Simulation summary

K atom inserted into amorphous W₃₆Si₁₄N₅₀, optimized from starting points in the largest free-volume pockets, avg. over sites by r2SCAN (remark: this method missed its lab check; a learned potential made the glass; the glass settled further at some sites; other atoms move most in some hops; single hops understate the barrier to diffusion) => smallest single-jump activation barrier 2.67 eV, solution energy at the transition state of the lowest-barrier hop (bulk K reference) 2.62 eV
zinc blende gallium arsenide in F-43m, Mg–Si defect pair (Mg_Ga–Si_Ga), q = 0, point group Cs by RPBE at r2SCAN's lattice => average distance between the defect Si and its 4 neighbouring As atoms in a supercell of 64 lattice sites sampled at a single k-point 2.385 angstrom, average distance between the defect Mg and its 4 neighbouring As atoms in a supercell of 64 lattice sites sampled at a single k-point 2.521 angstrom
uncovered (110) face of tantalum, O atom (in C4O4W; bonded to C, and to 3 Ta of the surface; one of 3 alike) of the adsorbed product of the step W(CO)5* → W(CO)4* + CO* (earlier: W(CO)6 dissociates at its bond to CO), at a coverage of 0.81/nm² by r2SCAN on r2SCAN+rVV10 geometries (remark: the product may have lower forms) => Bader charge on O in the ground state -1.20 e, final-state partial charge on O from Bader analysis, including the charge of the core hole -0.78 e, extra electrons in the adsorbate's Bader volumes with the core hole relative to the ground state (overestimate of charge transfer) 0.76, max–min spread in initial-state O 1s chemical shifts among like atoms 0.06 eV
β-ZrF4(100) with one added ZrF4 unit, ligand transfer F* + AlCl3 → Cl* + AlFCl2, which hands Cl to the added Zr atom (originally bonded to 6 F), 1.54 nm² cell by ωB97M-V//r2SCAN+rVV10 (remark: not checked against measurements) => adsorption energy before reaction (negative if bound) -1.97 eV, ΔE_rxn (separated reactants → separated products) 0.09 eV, energy of the adsorbed product state with respect to the separated reactants -1.25 eV, E_des of the gaseous product 1.33 eV